Formula  Space group  System  Functional  Remark  Isotropic ²⁷Al hyperfine coupling a [MHz]  Axial ²⁷Al hyperfine coupling b (A∥ = a + 2b) [MHz]
α-Al2O3  R-3c  Ge on Al's site next to a vacancy of Al, charge 0, spin 1, about C1 symmetry, nucleus: Al with 6 O at 1.82 to 1.99 Å, 1.94 Å from the atom with the most spin  r²SCAN on HSE06 geometries  the ground state is unsure; the isotropic part lacks core polarization  -9.90  0.50